Computed values

compound; space group; system; method; remark; min. optical phonon freq. at Γ (imag. as negative) [1/cm]
Ca3Hf2S7; #139; -; PET-OMat-S (machine-learned potential); -; -128.7
YAg2Ga2; #139; -; DFT-PBEsol; -; 73.66
SrCa4Ag5; #123; -; DFT-PBEsol; -; 35.32
IrNi3Ag6Al2; #156; -; PET-OMat-S (machine-learned potential); -; 27.89
V12Cu3Ni; #139; -; DFT-PBEsol; -; 39.78
Ir3AgCu2Al2; Pmmm; -; DFT-PBEsol; -; 67.69
Pd2Ga3; #194; -; PET-OMat-S (machine-learned potential); -; 58.71
La2Ag2AlInGa4; Pmm2; -; DFT-PBEsol; -; 51.96
BaHfPb2O6; F-43m; -; MACE-MPA-0 (machine-learned potential); -; -156.3
TaVCo2; #11; -; MACE-MPA-0 (machine-learned potential); -; 96.16
NiPdSn2; #11; -; PET-OMat-S (machine-learned potential); -; 55.06
Mg2TiAl; #123; -; MACE-MPA-0 (machine-learned potential); -; 186.3
PbS2; P4/nmm; on the lattice of NpS2; DFT-r2SCAN; -; -83.93
Fe2PdB2; #127; -; DFT (LDA); -; -47.72
Hf4Mo; #166; -; DFT-HSE06; -; 70.38
Na3LiS4; #38; -; SevenNet-0 (machine-learned potential); doubtful: it relaxed to a cell whose proportions differ from the given one's by over 8%; -34.69
CaZn2Bi2; #164; -; PET-OMAD-S (machine-learned potential); -; 28.56
Sn4Zn3PbSe2Te6; #6; -; PET-OMAD-S (machine-learned potential); -; -38.43
Ga3BN2P2; #156; -; SevenNet-l3i5 (machine-learned potential); -; 46.16
BaSrAl4O8; P-31m; -; DFT-PBEsol; -; 80.30
In3Al3As2Sb4; #156; -; PET-OMAD-S (machine-learned potential); -; 26.15
Co4Al3Si; #146; -; PET-OMat-S (machine-learned potential); -; 156.2
Zr6RuGa2; #189; -; DFT-PBEsol; -; 100.6
AgCoCl3; Cmc21; -; PET-OMat-S+D3(BJ) (machine-learned potential); -; 14.06